[r²SCAN] Ba5(BO3)3(CN) (C2221, orthorhombic): shear modulus = 22 GPa, Young's modulus = 60 GPa
[r²SCAN] DyPdIn5 (112) (P4/mmm, tetragonal) (remark: on (112), nearest to In): energy of H2S's fragments side by side in r2SCAN = -1.05 eV
[an optimally tuned hybrid (PBE-based)] fersmite (CaNb2O6): tuned share of exact exchange at short range = 23.8 %, spread of the Wannier function that it's tuned on = 1.08 Å²
[r²SCAN] Tb3Pt2In3 (P-62m, hexagonal): bulk modulus = 89 GPa
[r²SCAN] Y2Mn3RuGe4 (P-4m2): net magnetic moment = 0.31 μB/atom
[r²SCAN] Ir2Pd (110) (Immm, orthorhombic): work function = 5.39 eV
[r2SCANh] Ca23ZnTi4O32 (Cmmm, orthorhombic): net magnetic moment = 0.00 μB/atom
[r²SCAN] FeTe2 (Pa-3): shear modulus = 37 GPa, Young's modulus = 81 GPa
[r²SCAN] KNi2Ge2 (I4/mmm): formation energy = -0.17 eV/atom
[r²SCAN] NdCu4Si2 (Cmmm): energy of the cheapest swap of two unlike atoms = 0.68 eV
[r²SCAN] Nd5NiS4 (C2/m, monoclinic): bulk modulus = 81 GPa
[rev-vdW-DF2] AgBi3 (Cmcm, orthorhombic): density = 10.66 g/cm³, energy above competing phases = 100 meV/atom, states at Fermi level = 0.50 per eV per atom
[r²SCAN] Sc2MgO (R-3m), interstitial O: binding energy of one added O atom = 5.48 eV, volume that one added O atom takes up = 7.0 Å³, change of the cell's net moment with one O atom added = 0.00 μB
[r²SCAN] HfTaSi (Fmmm, orthorhombic), neutral hafnium vacancy, Hf-rich: formation energy = 3.05 eV
[r2SCAN+rVV10] ScTaC2 (R-3m, rhombohedral) (remark: metallic, and in good metals electrons carry most of the heat): electronic thermal conductivity by Wiedemann Franz at 300 K (r2SCAN) = 40.00 W/(m K), Debye mean of the sound speeds = 5.10 km/s, highest sound speed in any direction = 7.71 km/s, lowest sound speed in any direction = 4.46 km/s, acoustic impedance of a polycrystal = 67.0 MRayl, least lattice thermal conductivity at 300 K by Cahill's model = 1.40 W/(m K)
[r²SCAN] Mg3ZnS4 (Pm-3m, cubic): formation energy = -1.42 eV/atom
[r²SCAN] CdZn2Te3 (Cc, monoclinic): energy of the cheapest swap of two unlike atoms = 0.03 eV
[r2SCAN+rVV10] Pb (Fm-3m): density = 11.30 g/cm³, energy above competing phases = -1 meV/atom, cohesive energy = 3.10 eV/atom, states at Fermi level = 0.48 per eV per atom; vs lab value: density 11.35 g/cm³ (at STP), cohesive energy 2.03 eV per atom (298 K)
[r²SCAN] InSbSe (Pm, monoclinic): formation energy = -0.45 eV/atom
[r²SCAN] rhombohedral BiFeO3 (R3c), (01-12) surface: surface energy = 0.69 J/m2
[r2SCAN+U] Ca12Fe8HfZr7Si4O48 (P-1, triclinic): formation energy = -3.13 eV/atom
[DD-r2SCANH with spin-orbit coupling] Ba(SCN)2 (C2/c, monoclinic): calculated band gap = 6.45 eV
[r2SCAN+rVV10] LaSeS (P21/c): elongation of the equilibrium shape = 1.04, flatness of the equilibrium shape = 1.14, share of the equilibrium shape on its main form of face = 32 %, mean surface energy of the equilibrium shape = 0.752 J/m², formation energy of a 5 nm particle = -1.983 eV per atom, sphericity of the equilibrium shape = 0.93
[HSE06] delafossite YCuO2 (R-3m, rhombohedral): calculated least direct gap = 4.02 eV, calculated band gap with spin-orbit coupling = 3.92 eV, density = 5.00 g/cm³, energy above competing phases = -16 meV/atom; vs lab value: YCuO2 (phase not stated): optical gap 3.5 eV
[PBEsol] Hf5Ge3 (P63/mcm, hexagonal): shear modulus = 81 GPa, Young's modulus = 204 GPa
[HSE06] Ba2CrNbO6 (P63/mmc, hexagonal): calculated band gap = 3.19 eV
[B3LYP] SrCa7Zn24O32 (P1, triclinic): density = 4.66 g/cm³, energy above competing phases = 86 meV/atom
[r²SCAN] Zr4PdGa (112) (I422, tetragonal): surface energy = 1.76 J/m2
[r²SCAN] LiBiO3 (Pccn, orthorhombic): formation energy = -1.34 eV/atom
[r²SCAN] RaSn3O4 (P-62c, hexagonal): calculated band gap = 2.18 eV
[HSE06] GaAl3N4 (Cm): complexity factor of the electrons in HSE06 = 1, electron mass in HSE06, in the lightest direction = 0.28 mₑ, electron mass in HSE06, in the heaviest direction = 0.30 mₑ, least vertical distance from the electrons' band to the next, near its edge, in HSE06 = 1.21 eV, assured complexity factor of the electrons in HSE06 = 1, assured density-of-states mass of the electrons in HSE06 = 0.29 mₑ
[HSE06] HgAu2SnSeS3 (Cm, monoclinic): complexity factor of the holes in HSE06 = 2.2, hole mass in HSE06, in the lightest direction = 0.28 mₑ, hole mass in HSE06, in the heaviest direction = 6.10 mₑ, least vertical distance from the holes' band to the next, near its edge, in HSE06 = 1.13 eV, assured complexity factor of the holes in HSE06 = 2.2, assured density-of-states mass of the holes in HSE06 = 1.12 mₑ